Computed values

formula & symmetry & system & functional & remark & result \\
\hline
orthorhombic Ca$_{2}$Au$_{2}$Ga & Immm, no. 71 & 197Au Mössbauer resonance & r2SCAN meta-GGA & - & quadrupole splitting (QS) at the Au site 2.84 mm/s; gold electric field gradient (V$_{zz}$) 26.4 ×10²¹ V/m²; η$_{Q}$(Au) 0.28 \\
sphene (CaTiSiO$_{5}$) & C2/c, no. 15 & Ti$_{Si}$, in the growth environment that most promotes this defect & r²SCAN with HSE06 band edges & - & formation energy in the 0 charge state with the Fermi level at the valence band maximum 0.43 eV \\
orthorhombic HfO$_{2}$ & Pca2$_{1}$, no. 29 & Ru$_{i}$ & r²SCAN with HSE06 band edges & further charges may be stable & emission linewidth at 300 K for hole capture by the +1 charge state 0.80 eV \\
monoclinic C$_{4}$H$_{10}$CuIN$_{2}$ & C2/m, no. 12 & hole carriers & HSE06+SOC & - & 300 K Seebeck coefficient when doped to 1e+18 carriers per cubic centimeter 666 μV/K; 300 K Seebeck coefficient when doped to 1e+19 carriers per cubic centimeter 467 μV/K; 300 K Seebeck coefficient when doped to 1e+20 carriers per cubic centimeter 270 μV/K; 300 K Seebeck coefficient when doped to 1e+21 carriers per cubic centimeter 80 μV/K \\
double perovskite Ca$_{3}$OsO$_{6}$ & - & 189Os Mössbauer resonance & r2SCAN meta-GGA & - & quadrupole coupling eQV_zz at the Os site -16.41 mm/s; osmium electric field gradient (V$_{zz}$) -23.0 ×10²¹ V/m²; η$_{Q}$(Os) 0.17 \\
hexagonal IrB & P$\bar{6}$m2, no. 187 & 193Ir Mössbauer resonance & r2SCAN meta-GGA & - & quadrupole splitting (QS) at the Ir site -3.31 mm/s; iridium electric field gradient (V$_{zz}$) -21.5 ×10²¹ V/m²; η$_{Q}$(Ir) 0.00 \\
monoclinic LaAg$_{2}$IrO$_{6}$ & P2$_{1}$/c, no. 14 & 193Ir Mössbauer resonance & r2SCAN meta-GGA & - & quadrupole splitting (QS) at the Ir site 0.90 mm/s; iridium electric field gradient (V$_{zz}$) 5.10 ×10²¹ V/m²; η$_{Q}$(Ir) 0.95 \\
trigonal TiVP$_{2}$ & P$\bar{3}$m1, no. 164 & - & r2SCAN meta-GGA & - & θ$_{CW}$ -367 K \\
tetragonal Ta$_{9}$VO$_{25}$ & I$\bar{4}$, no. 82 & Cl$_{O}$, 8g position, fractional coordinates 0.06, 0.43, 0.49, growth environment where the defect forms most readily & r²SCAN with HSE06 band edges & - & defect formation enthalpy with the Fermi energy at midgap 0.29 eV \\
monoclinic Ca$_{3}$Ge$_{2}$P$_{4}$ & P2$_{1}$/c, no. 14 & - & HSE06+SOC & - & Seebeck coefficient α at 600 K without doping -155 μV/K \\
trigonal TmAcWO$_{6}$ & P312, no. 149 & Mn$_{W}$, in the growth environment that most promotes this defect & r²SCAN with HSE06 band edges & - & defect formation enthalpy with the Fermi energy at midgap 1.49 eV \\
monoclinic Rb$_{2}$VTeSe$_{2}$ & C2/m, no. 12 & - & r2SCAN meta-GGA & - & mean spins by Hirshfeld partitioning (V) 0.57 μB \\
SrMg2As2 & P-3m1 & Mn on Mg's site, in the growth that favours it most & r²SCAN+rVV10 with HSE06 band edges & further charges may be stable & defect formation enthalpy with the Fermi energy at midgap 0.19 eV \\
triclinic Ag$_{2}$CuAsO$_{4}$ & P1, no. 1 & - & r2SCAN meta-GGA & - & rms displacement of As along the a axis at 298 K 0.095 Å; rms displacement u$_{rms}$ of As along [010] at T = 298 K 0.089 Å; rms displacement of As along c at 298 K 0.097 Å; rms displacement of O along the a axis at 298 K 0.129 Å; rms displacement u$_{rms}$ of O along [010] at T = 298 K 0.121 Å; rms displacement of O along c at 298 K 0.129 Å \\
orthorhombic SrLaCu & Pmma, no. 51 & - & r2SCAN meta-GGA & - & intraband plasma frequency 2.05 eV; rms band velocity at the Fermi level 2.74 ×10⁵ m/s; electrical resistivity times electron MFP 35.4 ×10⁻¹⁶ Ω m²; minimum plasma energy ħω_p 1.34 eV; plasma frequency along the direction where it is highest 2.55 eV; ρλ product along the best axis 23.1 ×10⁻¹⁶ Ω m² \\
Ti3Co2Zn3 & P-62m & - & r²SCAN+SOC & - & orbital contribution to the Co magnetic moment with spins oriented along the c axis 0.023 μ_B; μ$_{orb}$ of Co (spins ∥ a) 0.027 μ_B \\
tetragonal Ir$_{2}$FeGa & I4/mmm, no. 139 & - & r²SCAN+SOC & - & MAE density 8.64 MJ/m³; magnetocrystalline energy 3.0 meV per magnetic atom; anisotropy field 22 T; magnetic hardness parameter 3.37; upper limit of the energy product 191 kJ/m³ \\
amorphous Sb14Se64Te13S9 & - & - & r²SCAN+rVV10 & - & average CN 2.175; formation energy E$_{f}$ 0.004 eV per atom \\
triclinic C$_{28}$H$_{8}$F$_{10}$S$_{4}$ & P$\bar{1}$, no. 2 & - & r²SCAN+rVV10 shifted to the HSE06 gap & - & optical constant n at 589 nm 2.98 \\
rhombohedral LaAlO3 & R-3c & vacancy of Al next to interstitial H & HSE06 hybrid DFT & the host may rearrange around v_Al–H_i(+1); the host may rearrange around v_Al–H_i(0); a level of v_Al–H_i may be missing & ε(+1/0) − E$_{v}$ 0.91 eV; E$_{c}$ − ε(+1/0) 4.55 eV \\
rhombohedral Ge$_{3}$As$_{2}$Se$_{6}$ & R$\bar{3}$m, no. 166 & hole carriers & HSE06+SOC & - & 600 K Seebeck coefficient when doped to 1e+21 carriers per cubic centimeter 90 μV/K \\
NaBaH & P4/nmm & - & r²SCAN+rVV10 & - & barium 5d density of states at the Fermi energy per eV per barium atom 0.37; hydrogen 1s density of states at the Fermi energy per eV per hydrogen atom 0.014 \\
monoclinic La$_{8}$Rh$_{3}$Pt$_{2}$ & C2/m, no. 12 & - & r2SCAN meta-GGA & - & platinum electric field gradient (V$_{zz}$) 8.76 ×10²¹ V/m²; η$_{Q}$(Pt) 0.70 \\
monoclinic Mg$_{2}$Ag$_{8}$Au & C2/m, no. 12 & 197Au Mössbauer resonance & r2SCAN meta-GGA & - & quadrupole splitting (QS) at the Au site 0.38 mm/s; gold electric field gradient (V$_{zz}$) 3.53 ×10²¹ V/m²; η$_{Q}$(Au) 0.10 \\
triclinic Na$_{2}$S$_{2}$O$_{7}$ & P$\bar{1}$, no. 2 & temp. 300 K & r2SCAN meta-GGA & - & ω at 50% κ$_{ph}$ accumulation 64 1/cm \\
Pd2PtAu & R-3m & - & r2SCAN meta-GGA & - & platinum electric field gradient (V$_{zz}$) -1.89 ×10²¹ V/m²; η$_{Q}$(Pt) 0.00 \\
tetragonal YIrGa$_{5}$ & P4/mmm, no. 123 & 193Ir Mössbauer resonance & r2SCAN meta-GGA & - & quadrupole splitting (QS) at the Ir site 0.76 mm/s; iridium electric field gradient (V$_{zz}$) 4.92 ×10²¹ V/m²; η$_{Q}$(Ir) 0.00 \\
hexagonal Y$_{3}$Au$_{2}$Cd$_{3}$ & P$\bar{6}$2m, no. 189 & - & r2SCAN meta-GGA & - & gold electric field gradient (V$_{zz}$) 16.0 ×10²¹ V/m²; η$_{Q}$(Au) 0.00; Au NQCC (absolute value) 212 MHz; highest zero-field quadrupole resonance frequency of the Au nuclei 106 MHz \\
Ba2BiF8 & Imm2 & - & r2SCAN meta-GGA & - & number of 5p electrons per barium atom in filled states 5.9; VBM-referenced center of mass of the occupied Ba 5p partial DOS -9.54 eV; number of 6s electrons per bismuth atom in filled states 1.5; VBM-referenced center of mass of the occupied Bi 6s partial DOS -7.90 eV; number of 6p electrons per bismuth atom in filled states 0.9; VBM-referenced center of mass of the occupied Bi 6p partial DOS -4.62 eV \\
CsHgUBr6 & P-31c, #163 & - & r²SCAN+U & - & mercury electric field gradient (V$_{zz}$) 2.17 ×10²¹ V/m²; η$_{Q}$(Hg) 0.01 \\
orthorhombic Pt$_{2}$GaSi & Pmmn, no. 59 & - & r2SCAN meta-GGA & - & platinum electric field gradient (V$_{zz}$) -25.3 ×10²¹ V/m²; η$_{Q}$(Pt) 0.09 \\
La3Ga3Si & Imm2 & - & r2SCAN meta-GGA & - & silicon electric field gradient (V$_{zz}$) -2.08 ×10²¹ V/m²; η$_{Q}$(Si) 0.30 \\